Simulation summary

| crystal | system | theory | remark | result |
|---|---|---|---|---|
| solution-phase Si-Si bond oxidation of Si(OH)3-SiH2F (Si cluster model, oxidizer: H2O2, solvent: water) | 3 further explicit waters, etchant at 1 mol/L, multistep oxidation | r2SCAN-D4/SMD//B3LYP-D4 | this method missed its lab check; in ωB97M-V/SMD it lies below a neighboring minimum, so is no barrier from that side | G_rel of the Si–O bond-forming, H-transfer transition state TS1 (25 °C, zero at separated reactants) 19.0 kJ/mol |
| Si-O bond scission in Si(CH3)2(OH)-OSiH3 (low-k SiCOH cluster model) by aqueous F⁻ in the presence of NH4⁺ | 3 further explicit waters, etchant at 1 mol/L, its parts already together, associative path | r2SCAN-D4/SMD//B3LYP-D4 | this method missed its lab check | ΔG of the reactant complex vs. separated reactants (25 °C) 16.0 kJ/mol; Gibbs free energy change at 25 °C from the separated reactants to transition state 1 (Si-F bond-forming step) 63.2 kJ/mol; relative Gibbs energy of the intermediate adduct (25 °C, separated reactants taken as zero) 56.0 kJ/mol; G(TS2) − G(separated reactants) for the Si–O bond-breaking step at 25 °C 71.8 kJ/mol; free energy of the product complex with respect to the isolated reactants at 25 °C 25.0 kJ/mol |
| dissociation step [Au(C6H5N3)(H2O)]⁺ = [Au(C6H4N3)(H2O)] + H⁺ (aqueous) | ligand, in any protonation state: benzotriazole | r2SCAN-D4/SMD//B3LYP-D4 with 12 explicit outer waters | the same calculation in ωB97M-V/SMD missed its lab check; the method's mean absolute error on like measurements is 2.6 log units | acid dissociation constant (pKa) at 25 °C 1.8 |
| a-InZnO (In:Zn = 1:1) | O atom (neighbours Zn at 1.93 Å (which has 4 O), Zn at 1.94 Å (3 O), Zn at 2.15 Å (4 O), In at 2.22 Å (5 O); 2.66 Å from the defect) at an O vacancy holding one H (charge +1; as H on metal; the missing O was bonded to 1 In and 3 Zn; nearest metals In at 1.8 Å, Zn at 2.1 Å, Zn at 2.3 Å, Zn at 3.1 Å and Zn at 3.3 Å) | LAK ΔSCF on r2SCAN geometries | not checked against measurements; a learned potential made the glass; includes a lasting rearrangement of the glass; without the cell's charged background, about 0.2 eV higher per unit of positive charge | O 1s core-level shift (CLS) from the mean O binding energy in the pristine film 0.14 eV |